Simulation summary

formula & space group & case & functional & remark & result \\
\hline
Mo$_{2}$Ti$_{2}$S$_{5}$Te$_{3}$ & P3m1 & neutral sulfur monovacancy (V$_\text{S}$) (site 3 of 5), 36-atom host supercell & rVV10 & - & density of states within about 0.4 eV of the Fermi level 0.400 states/eV per atom \\
Ga$_{2}$Pt$_{7}$Ba$_{3}$ (100) surface & C2/m & 4.6 Å thick & GGA-PBEsol & - & density of states within about 0.2 eV of the Fermi level 0.388 states/eV per atom \\
HfGe$_{2}$SiO$_{8}$ & Pm & neutral germanium monovacancy (V$_\text{Ge}$) (site 1 of 2), 48-atom supercell, elemental reference states & N12 & doubtful: it includes the strain energy of another functional's geometry & formation energy 11.54 eV \\
Cu$_{3}$Ni$_{2}$Ru$_{2}$ (11$\bar{2}$0) surface & R3m & 6.4 Å thick & AM05 & doubtful: it includes the strain energy of another functional's geometry & surface energy 2.77 J/m² \\
Ga$_{2}$In$_{2}$Ca & I4/mmm & neutral indium monovacancy (V$_\text{In}$), 25-atom host supercell & r²SCAN & - & mean outward shift of the defect site's first shell of neighbours -0.145 Å; largest shift of a host atom 0.183 Å \\
AlFeCrW & F$\bar{4}$3m & - & r²SCAN & - & volume 12.8 Å³ per atom \\
UO$_{2}$F$_{2}$ & - & hydrogen-for-fluorine substitution (H$_\text{F}$) in a sheet, site fraction 1/14 & GGA-PBEsol & - & substitution energy 4.29 eV \\
SnHf$_{4}$Se$_{9}$Te & Cm & ultrathin sheet, 1L & optPBE-vdW & - & electron affinity 5.43 eV \\
Hf$_{2}$Ge & P$\bar{6}$2m & neutral interstitial hydrogen atom (H$_\text{i}$), 27-atom cell, Ge-rich growth conditions & HSE & doubtful: it includes the strain energy of another functional's geometry & formation energy -0.55 eV \\
Ga2TeS & P63mc & - & r2SCAN+D3(BJ) & - & mean electron effective mass 0.21 electron masses \\
CuPt$_{4}$Ca$_{2}$Ge$_{3}$ & P$\bar{4}$m2 & neutral calcium monovacancy (V$_\text{Ca}$), 30-atom host supercell & r²SCAN & - & mean outward shift of the defect site's first shell of neighbours -0.018 Å; largest shift of a host atom 0.073 Å \\
MgPtAl5 & P4/mmm & Ga substituting for Al (11-fold site), 1 in 20 & GGA-PBEsol & - & density of states within about 0.4 eV of the Fermi level 0.339 states/eV per atom \\
orthorhombic CuGeO$_{3}$ & Pmma & selenium-for-germanium substitution (Se$_\text{Ge}$), doped with 25% selenium & Hartree-Fock & not the ground state & net spin moment of the cell 4 μB; largest spin moment on one atom 0.940 μB \\
TiTa$_{3}$C$_{4}$ (100) surface & I4/mmm & 11.0 Å thick & GGA-PBEsol & - & density of states within about 0.2 eV of the Fermi level 0.411 states/eV per atom \\
TlVF$_{2}$ (11$\bar{2}$0) surface & R$\bar{3}$m & 8.2 Å thick & HSE & - & net magnetic moment 0.75 μB per atom \\
TaNbVN3 & P3m1 & - & PET-OMAD-S (machine-learned potential) & - & formation energy -1.33 eV per atom \\
CaIrO3 & P6322 & S substituting for O, 1 in 18 & OFR2 & - & density of states within about 0.4 eV of the Fermi level 0.415 states/eV per atom \\
AlAuTi & - & film with its surfaces parallel to the (11$\bar{2}$0) planes, with a thickness of about 11 Å & v2-sregTM & - & work function 4.61 eV \\
CdF$_{2}$ & P4$_{2}$/mnm & indium-for-cadmium substitution (In$_\text{Cd}$), site fraction 1/8 & r2SCAN+SOC & - & substitution energy 0.21 eV \\
SnPb$_{3}$S$_{4}$ & R$\bar{3}$m & - & HSE & - & lattice constant a 4.193 Å; lattice constant c 41.09 Å; density 6.914 g/cm³; mean distance to the nearest neighbour 2.957 Å; shortest distance between two atoms 2.922 Å \\
MoRh2Cu & I4/mmm & (100) surface, 3.8 Å film & r²SCAN & - & surface energy 2.57 J/m² \\
Sn$_{2}$La$_{4}$O (100) surface & I4/mmm & 12.1 Å thick & HSE & - & theoretical band gap 0.00 eV \\
Al$_{3}$InN$_{2}$P$_{2}$ & Pm & silicon-for-indium substitution (Si$_\text{In}$), site fraction 1/4 & GGA-PBEsol & - & substitution energy -0.70 eV \\
Fe7GaAl4 & P-3m1 & (10-10) surface, 10.5 Å film & HISS & - & theoretical band gap 0.00 eV \\
HfTeSe$_{4}$ & C2/m & - & HSE06+D3 & - & theoretical smallest direct gap 1.088 eV; hole mass (harmonic mean over directions) 0.216 m_e \\
InAl3P2Sb2 & P3m1 & (11-20) surface, 10.4 Å film & HSE & - & mean distance to the nearest neighbour 2.480 Å; distance between the film's outermost nuclei 9.236 Å; shortest distance between two atoms 2.306 Å \\
SbSeCl & - & iodine-for-chlorine substitution (I$_\text{Cl}$) in a sheet, site fraction 1/12 & HSE & doubtful & electron affinity 4.37 eV \\
TaMo & - & (001) film, about 11 Å thick ({110} on the underlying cubic axes), with Ti for the outermost Ta & HSE & - & density of states within about 0.2 eV of the Fermi level 0.860 states/eV per atom \\
Cu$_{2}$Co$_{3}$ & Cm & platinum-for-copper substitution (Pt$_\text{Cu}$) (next to 10 Co and 2 Cu), site fraction 1/12 & HSE & doubtful: it includes the strain energy of another functional's geometry & substitution energy -1.32 eV \\
Ga$_{2}$Al$_{3}$InSe$_{5}$S & Cm & - & HSE06+D3(BJ) & doubtful: it includes the strain energy of another functional's geometry & energy of mixing from InGa5Se5S and InAl5Se5S in the Cm structure -16.12 meV/atom \\
Ga$_{5}$ZnAg$_{6}$ & C2/m & neutral gallium monovacancy (V$_\text{Ga}$) (next to 6 Ag, 5 Ga and 1 Zn), 36-atom supercell, elemental reference states & PET-OMAD-S (machine-learned potential) & doubtful: it relaxed to a cell whose proportions differ from the given one's by over 8% & formation energy 0.51 eV \\
Pd$_{2}$MnNb & P4/mmm & vanadium-for-niobium substitution, site fraction 1/8 & GGA-PBEsol & doubtful & substitution energy 0.13 eV \\